First-principles data

GeZnSSe in Amm2; DFT (LDA) (remark: without LO-TO splitting); highest zone-center phonon frequency: 205 cm-1
SrHfO3 in P4/mbm, -4.5% biaxial strain in the (110) plane; PET-OMAD-S (machine-learned potential) (remark: without LO-TO splitting); highest zone-center phonon frequency: 864 cm-1